First-principles data

LuSbI6 (space group C2) / r²SCAN (remark: doubtful: it includes the strain energy of another functional's geometry) / ΔHf -1.2 eV atom⁻¹
Ca2 Cr1 Mg1 O6 (space group I4/m, No. 87) / RPA@r2SCAN (remark: doubtful: it includes the strain energy of another functional's geometry) / ΔHf -2.5 eV atom⁻¹
Hf1 Ir1 Y1 Zn1 (space group F-43m, No. 216) / LAK / ΔHf -0.6 eV atom⁻¹
O1 Pb3 Sn1 (space group Pm-3m, No. 221) / rMS-RPBEl / ΔHf -0.2 eV atom⁻¹
V2FeNi9 (space group Immm) / MACE-MPA-0 (machine-learned potential) / ΔHf -0.2 eV atom⁻¹
YBi3O4Se2 (space group Amm2) / MACE-MPA-0 (machine-learned potential) / ΔHf -1.6 eV atom⁻¹
In3Ga4P7 (space group R3m) / GGA-PBEsol / ΔHf -0.3 eV atom⁻¹
L12 HfPt3 / MS-PBEl / ΔHf -1.2 eV atom⁻¹; vs observed: HfPt3 (P63/mmc): formation enthalpy -513 kJ/mol, or -1.33 eV/atom (298 K)
La1 Pt2 Si2 Zn1 (space group P-3m1, No. 164) / r²SCAN / ΔHf -0.9 eV atom⁻¹
Bi1 Te1 V1 (space group Pmn2_1, No. 31) / HSE (remark: not the ground state) / ΔHf -0.4 eV atom⁻¹
Ge1 Se6 Sn5 (space group C2/m, No. 12) / GGA-PBEsol / ΔHf -0.4 eV atom⁻¹
Pd1 Rh5 (space group P4/mmm, No. 123) / LDA (remark: doubtful: it includes the strain energy of another functional's geometry) / ΔHf 0.0 eV atom⁻¹
Ni2 Si2 Ta1 Ti1 (space group Amm2, No. 38) / r²SCAN / ΔHf -0.4 eV atom⁻¹
TlSnI3 (thallium tin triiodide) (space group R-3, No. 148) / r²SCAN / ΔHf -0.7 eV atom⁻¹
Bi1 I6 Rh1 (space group C2, No. 5) / r2SCAN+D3(BJ) / ΔHf -0.7 eV atom⁻¹
Ga2 Ge1 Mg1 (space group P4/mmm, No. 123) / WC / ΔHf -0.1 eV atom⁻¹
Pb3 Se4 Sn1 (space group Cmmm, No. 65) / LDA (remark: doubtful: it includes the strain energy of another functional's geometry) / ΔHf -0.5 eV atom⁻¹
Ga1 Li1 Mg2 S4 (space group I-42m, No. 121) / r²SCAN / ΔHf -1.4 eV atom⁻¹
Mg3 N4 Sn1 Sr1 (space group Cm, No. 8) / HSE / ΔHf -0.6 eV atom⁻¹
Ba2IrCu (space group Amm2) / LDA / ΔHf 0.0 eV atom⁻¹
Ge1 S1 Se5 Sn2 (space group P3m1, No. 156) / r2SCAN+D3(BJ) / ΔHf -0.3 eV atom⁻¹
Ag2 Bi1 Ga1 Te4 (space group I-4, No. 82) / HSE / ΔHf -0.2 eV atom⁻¹
Al1 As1 In3 N1 P2 (space group Pm, No. 6) / MACE-MPA-0 (machine-learned potential) / ΔHf -0.2 eV atom⁻¹
Al1 In4 P2 Sb3 (space group R3m, No. 160) / r2SCAN+rVV10 / ΔHf -0.2 eV atom⁻¹